Computed values

Calculations on the gas-phase ion-pair formation e⁻ + GeH3(OtBu) → GeH3⁻ + OtBu⁺ (rearranged) + e⁻ with CCSD(T)//ωB97X-D3(BJ) (remark: not checked against measurements) yield a thermochemical threshold energy at 0 K of 8.15 eV.
With DFT-r2SCAN, we obtain for a nitrogen dangling bond with three Ga neighbours plus an added F atom, near the interface of SiO2 grown on the polar faces of GaN (1.0 Å into the GaN from interface 2, the N face, (000-1), of GaN against SiO2) (remark: one site in one model; the site was built around H, so may be tight; a lower structure may be missing; the passivant doesn't stay bonded at the defect; the defect moves or rebonds away from this site; not checked against measurements) a passivation reaction energy (negative if exothermic) exchanging atoms with F2 molecules (Fermi level at mid-gap of GaN) of -1.33 eV and a passivation reaction energy (negative if exothermic) from HF, releasing 1/2 H2 (Fermi level at mid-gap of GaN) of 1.49 eV.
With rev-vdW-DF2//r²SCAN+rVV10, we obtain for the etch step (*N)3Si(NH2) + HF(g) + HF(g) → (*N)3SiF + HF(g) + NH3(g) (HF replacing NH2, with a second HF as the proton's relay) on amorphous Si3N4 with 4.3 NH2 and 4.3 NH per nm² (at a site where one Si atom starts bonded to N at 1.73, N at 1.73, N at 1.79, N at 1.79 Å, 1.16 nm² cell) (remark: r2SCAN+rVV10 missed its lab check on barriers; a higher saddle may lie on the way; its edge-sharing tetrahedra may be unusually reactive; one patch of a glass that a learned potential made; one site of one small amorphous model; the saddle covers only a later part of the step; the saddle covers only part of the step; the surface is metastable, as it has a lower form) a reverse barrier (from the adsorbed products) of 0.85 eV.
With a mean-field microkinetic model on RPBE//rev-vdW-DF2 (worse than guessing on published processes), we obtain for CoSi thermal ALD (Co(iPrNC(Me)NiPr)2 pulse, then Si2H6 pulse) on the Co/Si-terminated (100) face of CoSi (doses: 10 Pa for 2 s then 100 Pa for 10 s, with 5 s purges, iPr-amd: N,N'-diisopropylacetamidinate) (remark: this model missed its lab check; growth from the precursor alone may be false; the precursor already loosens a ligand as it lands; the model has no sink for the precursor's carbon, so any that stays limits growth; the precursor may be bound too weakly, as this method favours another spin; no growth of CoSi; that may be false, as this functional puts deposition too far uphill) a net Co growth per cycle (400 °C) of 0.00 atoms/nm² and a net Si growth per cycle (400 °C) of 0.00 atoms/nm².
Calculations on polar orthorhombic (Pca2_1) Hf0.5Zr0.5O2, Mg on 3.12% of cation sites, compensating O vacancies on 1.56% of O sites, uncompensated O vacancies on 1.56% of O sites (stress-free, one quasi-random Zr16Hf15MgO62 cell, uniform polarization reversal with the polar and spacer layers swapping roles) with r²SCAN+rVV10 (remark: not checked against measurements) yield a switching barrier of 54.3 meV per formula unit, an energy of the reversed state relative to the start, with the dopants left in place of 22.2 meV per formula unit and a spontaneous polarization (half the charge switched along c) of 49.4 μC/cm².
Calculations on an F atom (in F4HO2W; bonded to W; accepting 2 H bonds from O; one of 4 alike) of the adsorbed product of the step O-WF5* + H2O2 → O-WF4(OOH)* + HF (earlier: WF6 binds at O-H and loses F as HF) on α-cristobalite SiO2(101) with 4.9 single silanols per nm² (coverage 0.61 per nm²) with PBEsol ΔSCF on r²SCAN+rVV10 geometries (remark: not checked against measurements; the product may have lower forms) yield a core-level F 1s binding-energy shift (relative to F bonded to W in gaseous WF6) of -2.03 eV.
With r²SCAN+rVV10, we obtain for the etch step NF3(g) → 2 F (each on 1 Al) + NF (on 2 Al and 2 O), with the surface's Al-O formed, and Al-O parted (NF3 breaking its N-F bond) on clean amorphous Al2O3 surface (1.11 nm² cell) (remark: one patch of a glass that a learned potential made; charges from the smooth valence density) a total Bader charge of the atoms that came from the gas (at the transition state) of -0.04 e and a total Bader charge of the atoms that came from the gas (with the products adsorbed) of -1.42 e.
Calculations on diffusion of the pair of substitutional Mn and a vacancy on Ru sites along the Σ3 (112)[1-10] symmetric tilt grain boundary in CsCl-type RuAl with DFT-PBEsol (remark: not checked against measurements) yield a migration barrier (along [1-10]) of 2.36 eV.
Calculations on an O atom (in C2F3O2; bonded to C, and to Y of the surface) of the adsorbed product of the step OH* + CF3COOH → O2CCF3* + H2O on hydroxylated bixbyite Y2O3(111) surface with 3.1 bridging OH groups per nm² (coverage 0.52 per nm²) with r²SCAN on r²SCAN+rVV10 geometries (remark: the product may have lower forms; less sure, as electrons probably drifted into a level that the hole pulls down) yield a Bader charge of O (with the core hole, counting its charge) of -0.71 e and an adsorbate's gain of Bader electrons with the core hole (which overstates the charge transfer) of 0.25.
With optB86b-vdW on r²SCAN geometries, we obtain for vacancy-assisted rhodium migration in Al (aluminum) (space group Fm-3m, cubic) (on Al's site, paired with a vacancy of Al) (remark: not checked against measurements) a migration barrier (in all three dimensions) of 1.31 eV, a top of the highest hop in which the guest moves (above the lowest guest-vacancy pair) of 1.31 eV and a solute-vacancy binding energy (positive if they attract) of -0.04 eV.
Calculations on the reaction Ru(CH2CHCHCH2)(PhEt)* → Ru(CH2CHCCH2)(PhEt)* + H* on Ru(10-15) precovered with 11.8 H per nm² (1.69 nm² cell, PhEt: ethylbenzene) with harmonic transition-state theory on r²SCAN+rVV10//rev-vdW-DF2 (remark: the same calculation in rev-vdW-DF2 missed its lab check on clean surfaces' barriers; may be too fast, as any rise to the separated fragments isn't counted) yield a log10 of the reaction probability per collision from the gas (300 °C, if the layer doesn't block it) of 0.0.
With LC-ωPBE-D3(BJ)/SMD//B3LYP-D4, we obtain for the aqueous cleavage of the Si-P bond of SiF3-PH2 (a cluster model of phosphorus-doped silicon) by HF (3 further explicit waters, etchant at 1 mol/L, associative path) (remark: this method missed its lab check) a Gibbs energy of the third intermediate relative to the separated reactants (adduct, 25 °C) of -72.3 kJ/mol, a Gibbs energy of the fourth transition state relative to the separated reactants (Si-P breaks and H transfer, 25 °C) of -46.7 kJ/mol and a Gibbs energy of the product complex relative to the separated reactants (25 °C) of -82.9 kJ/mol.
Calculations on the aqueous cleavage of the Ti-O bond of TiF3-OSi(OH)3 (a cluster model of a silicate of Ti) by acid hydrolysis with H3O⁺ (3 further explicit waters, etchant at 1 mol/L, hydrolysis) with B3LYP-D4/C-PCM (remark: this method missed its lab check; the metal has fewer neighbors than in many solids, so may react far more easily than its film; the metal may hold too few waters; ωB97M-V's barriers on metals are below measured ones; forms with a further bridge, which can be much lower, were left out) yield a Gibbs energy rise at 25 °C (between the two points that set ωB97M-V's barrier) of 45.2 kJ/mol.
Calculations on a free-standing 0.8 nm thick (110) film of TiSi2 (titanium disilicide) (space group Cmcm, orthorhombic) (14 atomic layers, both faces Si-terminated and cut 0.40 Å above the next Si layer) with PBEsol on rescaled r²SCAN geometries yield a density of states at the Fermi level of 0.591 states/(eV atom).
With DFT-HSE06, we obtain for As_Ga near the HfO2/GaAs(110) interface (4.9 Å into the GaAs from interface 2, the lower (110) face of GaAs against HfO2, at a site bonded to 4 As) (remark: one site in one model; one charge is only metastable; this method missed its lab check; includes rebonding) a vertical level above valence band of GaAs (charge -1 to 0) of 0.37 eV, a relaxation energy after the vertical transition (charge -1 to 0) of 1.20 eV and a mass-weighted displacement ΔQ between the charge states (0/-1) of 13.0 amu^½ Å.
With DFT-HSE06, we obtain for interstitial carbon near the interface between amorphous Al2O3 and the underlying amorphous InGaZnO4 (0.8 Å into the amorphous InGaZnO4 from interface 1, bonded to 1 Ga + 1 O at charge +2) (remark: one site in one model; shallow levels aren't counted) a stable charge across the gap of amorphous InGaZnO4 of 2 e.